First-principles data

r²SCAN+rVV10 run on SiO2(101) (α-cristobalite, 4.9 single silanols/nm²), reaction Ge-O-H* + Ti(OMe)4 → Ge-O-Ti(OMe)3* + MeOH (next cycle's ligand exchange; following O-H* + GeCl4 → O-GeCl3* + HCl and then O-GeCl3* + H2O → O-GeCl2(OH)* + HCl and then O-GeCl2(OH)* + H2O → O-GeCl(OH)2* + HCl and then O-GeCl(OH)2* + H2O → O-Ge(OH)3* + HCl; the grafted Ge is bonded to one O of the surface), in-plane supercell area of 1.63 nm² finished: top of the slab's occupied states referenced to vacuum after the step once any gaseous product has left = -6.96 eV, lowest unoccupied eigenvalue of the final-state slab (E_vac = 0, any gas-phase product removed) = -2.27 eV, change in outward dipole moment per cell from the pre-reaction to the post-reaction surface (any gaseous product removed) = 0.17 e Å
r²SCAN on HSE06 geometries run on cubic diindium trioxide, Os substitutional on In (Os_{In}), charge +3, spin 1, on the In site with 6 O at a mean 2.19 Å, about C2 symmetry, nucleus: O with 1 Os at 2.08 Å and 3 In at 2.16 to 2.30 Å, 2.08 Å from the atom with the most spin, mean of 2 alike finished: ¹⁷O quadrupole coupling constant = -2.71 MHz, Voronoi atomic spin population ρ = 0.033 electrons